First-principles data

PBE0-D3(BJ)//ωB97X-D3(BJ) gives the gas-phase dissociative electron attachment e⁻ + MoCp2Br → MoCpBr⁻ + Cp (remark: not checked against measurements) an E<sub>th</sub> (thermochemical, 0 K) of 2.76 eV.

transition-state theory on optB88-vdW//r2SCAN+rVV10 predicts that the reaction MoCl5 → MoCl4* + Cl* at a full inhibitor layer of 3-hexyne (bound by hexyne → C6H9* + ½ H2; 3.4 per nm²) on clean W(110) (1.48 nm² surface unit cell, gas-phase pressure of 10 Pa) (remark: not checked against measurements; each molecule is taken to wait as the bound ion; from a constrained structure, not a true saddle; the inhibitors move aside, over an unknown barrier; the top may be a constrained point on the way into the layer; with estimated vibrations) has a decadic logarithm of the reverse reaction rate constant, k in s⁻¹, at 400 °C of 11.5.

RPBE//rev-vdW-DF2 gives CH<sub>2</sub>C(C)CH<sub>2</sub>* → CH<sub>2</sub>C(C)CH* + H* on the Si-terminated tetragonal MoSi<sub>2</sub>(112) surface (remark: not checked against measurements; the surface itself rearranges) a surface reaction energy ΔE, each adsorbate in its own cell of 0.05 eV.

r2SCAN+SOC predicts that Ru2NbAl in Fm-3m (remark: not checked against measurements; it has a gap in HSE06, so may be no metal) has a ρ₀λ figure of merit in the constant-mean-free-path approximation of 224 ×10⁻¹⁶ Ω m².

r2SCAN meta-GGA gives an O atom (bonded to 2 In and 1 Ga; 2.75 Å from the defect) at interstitial H (charge +1; as a hydroxyl; nearest metals Ga at 2.5 Å, Ga at 2.6 Å, Zn at 2.6 Å, In at 2.7 Å and Ga at 2.9 Å) in InGaZnO<sub>4</sub> (amorphous, low density, 5.24 g/cm³) (remark: such values missed their lab check; a learned potential made the glass) a C_Q(¹⁷O) of 6.23 MHz and an asymmetry η<sub>Q</sub> of the quadrupole coupling tensor of 0.24.

r2SCAN+rVV10 predicts that a 4-atom Ru cluster on hydroxylated α-Al2O3(0001), with 15.3 bridging OH per nm² (lowest heaped or upright form) has a minimum Ru-Ru interatomic distance in the cluster of 2.23 Å, a minimum distance to surface O atoms of 2.22 Å, a sum of the Bader charges of the cluster atoms of -0.02 e, a net spin magnetisation of the cluster by Hirshfeld partitioning of 0.1 μB and an adhesion energy of the cluster to the support, without cluster relaxation energy (positive = attractive) of 2.21 eV.

ωB97M-V/SMD//B3LYP-D4 gives the aqueous cleavage of the Si-O bond of Si(C2H5)(OH)2-OSiH3 (a cluster model of a low-k film or a silane's monolayer) by H3PO4 (microsolvated by 3 extra waters, 1 mol/L etchant, associative route) (remark: this method missed its lab check) a complexation free energy at 25 °C (reactant complex minus separated reactants) of 19.1 kJ/mol, an activation free energy ΔG‡ from the isolated reactants to TS1 at 25 °C (H transfer with formation of the Si-O bond) of 74.6 kJ/mol, a free energy of the adduct intermediate relative to the isolated reactants at 25 °C of 56.0 kJ/mol, a free energy of the second transition state (Si–O bond breaking and 3 hydrogen transfers) with respect to the isolated reactants at 25 °C of 83.0 kJ/mol and a Gibbs free energy of the product complex relative to the separated reactants at 25 °C of 37.5 kJ/mol.

GGA-PBEsol gives the rutile modification of TiO<sub>2</sub> ((100) film strained 25% of the way to the lattice of SnO2, space group Pnn2, the ideal rutile cell's axes) (remark: not checked against measurements) a length of lattice vector a of 4.520 Å, a cell length b of 4.637 Å, a unit-cell dimension c of 3.007 Å and a volume per formula unit of 31.51 Å³.

ωB97X-D3(BJ) gives the gas-phase transition state leading from Si(OCH<sub>3</sub>)<sub>3</sub>(CH<sub>2</sub>CH<sub>2</sub>CH<sub>3</sub>) + HOSiH<sub>2</sub>OSiH<sub>2</sub>OH to Si(OCH<sub>3</sub>)<sub>2</sub>(CH<sub>2</sub>CH<sub>2</sub>CH<sub>3</sub>)(OSiH<sub>2</sub>OSiH<sub>2</sub>OH) + CH<sub>3</sub>OH (singlet path; path: proton relay through the neighboring OH; second reactant: a molecular model of a pair of neighbouring silanols; surface modeled: silica) a length of the forming Si–O bond of 1.87 Å, a Mayer bond order of the forming Si-O bond of 0.69, a H-O distance (shorter forming bond) of 1.11 Å, a H-O Mayer bond order (shorter forming bond) of 0.62, a H-O distance (longer forming bond) of 1.23 Å and a H-O Mayer bond order (longer forming bond) of 0.48.

dielectric-dependent range-separated hybrid r2SCAN gives interstitial S inside the layer in free-standing monolayer 1T-PtS2 (remark: the same atoms are lower as another defect; such values missed their lab check) an E(2+/+) - E<sub>VBM</sub> of -0.04 eV, an E<sub>CBM</sub> - E(2+/+) of 3.20 eV, a vacuum-aligned ε(+2/+1) of -7.30 eV, an E(+/0) - E<sub>VBM</sub> of 1.08 eV, an E<sub>CBM</sub> - E(+/0) of 2.08 eV and a vacuum-aligned ε(+1/0) of -6.18 eV.

r2SCAN+rVV10 gives ferroelectric orthorhombic (Pca2_1) HfO<sub>2</sub> with 1.56% uncompensated oxygen vacancies (per O site) ((001) film at -2% biaxial strain, Hf32O63 cell, lowest unconstrained path found for polarization reversal in 32 formula units) (remark: not checked against measurements; a path that begins at a vacancy wasn't tried) a polarisation switching barrier of 34.3 meV per formula unit.

r2SCAN + T-matrix and Boltzmann transport gives Au on C's site in 3C-SiC in F-43m (charge +3, no free-carrier scattering, 1e20 defects/cm³) (remark: this method missed its lab check on dopants that give free carriers) a lattice thermal conductivity at room temperature with defect scattering from the mass difference only of 165 W/(m·K).

r2SCAN meta-GGA predicts that grain boundary diffusion of Sb along the Σ5 (310)[001] symmetric tilt grain boundary in fcc Cu (remark: this method missed its lab check; may depend on the cell's width) has an activation energy in the easiest direction minus the bulk value of -0.27 eV and a ΔQ + E<sub>seg</sub> for the direction of lowest activation energy, with ΔQ = Q<sub>gb</sub> − Q<sub>bulk</sub> of -1.27 eV.

r2SCAN + Boltzmann transport with a constant relaxation time gives PtHg2 in P4/mmm (r2SCAN structure) (remark: this method missed its lab check on Hall coefficients for a constant mean free path; the lattice has imaginary phonons at 295 K in one or more functionals; the mean Hall coefficient's sign depends on the scattering that is assumed) a low-field ordinary Hall constant at 295 K for a field applied along the a direction (positive if hole-like) of -0.609 ×10⁻¹⁰ m³/C, a low-field ordinary Hall coefficient R<sub>H</sub> at 295 K for B ∥ c of 0.251 ×10⁻¹⁰ m³/C and an orientationally averaged weak-field ordinary Hall coefficient at 295 K of -0.322 ×10⁻¹⁰ m³/C.

GGA-PBEsol gives the Rh_3 cluster on H-terminated Si<sub>0.5</sub>Ge<sub>0.5</sub>(100)-(2×1) (one H per dimer atom) (putative global minimum, including any reaction with the surface) (remark: the same calculation in r2SCAN+rVV10 missed its lab check; an atom lies within the surface; it reacts with the surface, and a lower structure may well be missing) an E<sub>b</sub>/n relative to isolated adatoms (positive = attractive) of 0.06 eV, a formation energy per atom with respect to bulk metal of 0.67 eV and a cluster binding energy per atom with respect to atoms in vacuum (> 0 if bound) of 6.01 eV.

BEEF-vdW on rescaled rev-vdW-DF2 geometries predicts that N in place of one Ni atom in the top plane of the ferromagnetic Ni(111) surface (N relaxes off the site) (remark: the same calculation in rev-vdW-DF2 missed its lab check on pure metals; metastable, as the impurity lies lower away from the site) has an incorporation energy of N in place of Ni (N supplied by gaseous NH<sub>3</sub> minus 3/2 H<sub>2</sub>, removed atom added to the ferromagnetic Ni crystal) of 2.00 eV and an E<sub>seg</sub> (vs. equivalent site 4.0 Å deep, negative when this site is preferred) of -0.87 eV.